BaRu2P2 (I4/mmm) by MACE-MPA-0 (machine-learned potential) => mean atomic volume 20.3 Å³/atom
6H-SiC (P63mc), +0.8% biaxial strain in the (11-20) plane by PBEsol => lattice constant a 3.097 angstrom, unit-cell edge length c 15.24 angstrom, ρ_calc 3.174 g/cm3, mean nearest-neighbour distance 1.891 angstrom, minimum first-shell coordination distance d_min of Si 1.890 angstrom, longest Si–X distance (X = first-shell neighbor) 1.907 angstrom; vs lab value: unstrained SiC (6H, P63mc): a = 3.081, c = 15.117 Å (297 K, Debye-Scherrer); unstrained SiC (α (6H), P63mc): density 3.2 g/cm³
AlB₂N₂P (I4̄m2, tetragonal), biaxial ε∥ = +1.2%, (001) plane by PBE => directional harmonic mean hole mass ⟨1/mh*⟩⁻¹ 0.406 m_0, E_strain 3.190 meV atom⁻¹, average in-plane stress (σxx + σyy)/2 (tensile > 0) 4.643 GPa
W2Al3 (I4/mmm) by PBEsol => elastic stiffness constant C33 286.5 GPa, elastic stiffness constant C44 108.1 GPa, Drude plasma energy ħω_p averaged over directions 4.529 eV, ab-plane unscreened plasma frequency 4.758 eV, free-carrier plasma energy in the c direction 4.031 eV, direction-averaged ρλ 12.19 10⁻¹⁶ Ω m²
ScTi₂B₆ (R3̄m, rhombohedral) by PBEsol => density of states within about 0.4 eV of the Fermi energy 0.201 states/eV per atom, Hill-averaged shear modulus GH 251.6 GPa, isotropic Young's modulus in the Voigt–Reuss–Hill (VRH) scheme 560.2 GPa, highest Γ-point phonon frequency of the simulation cell 890.6 cm-1, mixing energy relative to TiB₂ and ScB₂ in the P6/mmm structure 9.673 meV atom⁻¹, isotropic Poisson ratio (VRH) 0.114
TaSiC₂ (P4̄m2, tetragonal) by PBEsol => density of states within about 0.2 eV of the Fermi energy 0.509 states/eV per atom, mean carrier speed at the Fermi energy 4.053 10⁵ m/s, Hill-averaged shear modulus GH 58.73 GPa, isotropic Young's modulus in the Voigt–Reuss–Hill (VRH) scheme 160.8 GPa, elastic stiffness constant C11 357.9 GPa, elastic stiffness constant C12 93.89 GPa
ordered Ta₀.₇₅Nb₀.₂₅ (Fm3̄m, cubic) by PBEsol => incompressibility 204 GPa
zinc aluminate spinel, uniaxially strained by +0.8% along [001] by HSE06@PBE => calculated band gap 5.93 eV